First-principles data

Formula; System; Method; Remark; Result
OH-terminated amorphous InGaZnO₄ (6.9 OH nm⁻²); band of the bend of OH bonded to two Zn (one mode per cell) at the reacting site before the step O-H* + TiCl4 → O-TiCl3* + HCl, cell area 1.2 nm²; r2SCAN+rVV10; "not checked against measurements; one small patch, and a learned potential made the glass"; infrared intensity (per cell, field normal to the surface) 0.6 km/mol
Ru(0001)-(2×2)-O (hcp hollow, 1/4 ML); "band of the skeletal bend at C bonded to three C and Pt (mixed with the skeletal bend at Pt bonded to seven C and two Ru; skeletal bend at CH bonded to two C and Pt; the lower in wavenumber of 2 such; one mode per cell) at the reacting site after the step Pt(MeCp)Me3 → Pt(MeCp)Me2* + Me*, cell area 1.0 nm²"; rev-vdW-DF2; "not checked against measurements; the product may have lower forms"; infrared intensity (per cell, field normal to the surface) 0.3 km/mol
OH-terminated amorphous SiO₂ (4.1 OH nm⁻²); "band of the bend of OH bonded to Si (the higher in wavenumber of 2 such; one mode per cell) at the reacting site before the step O-H* + HfCl4 → O-HfCl3* + HCl, cell area 1.5 nm²"; DFT-PBEsol; "not checked against measurements; one small patch, and a learned potential made the glass; rough, from few k-points"; infrared intensity (per cell, summed over both in-plane directions) 180 km/mol
Ir(111), with a quarter layer of O in fcc hollows (2×2); "band of the C-C stretch of CH bonded to two C and Ru (mixed with the bend of CH bonded to two C and Ru; the 2nd highest in wavenumber of 4 such; 5 modes per cell) at the reacting site after the step Ru(EtCp)2 → C14H17Ru* + H* (Ru(EtCp)2 dissociates at a C-H bond of an ethyl's CH3), 1.0 nm² cell"; r2SCAN+rVV10; "not checked against measurements; the product may have lower forms"; infrared intensity (per cell, field normal to the surface) 0.8 km/mol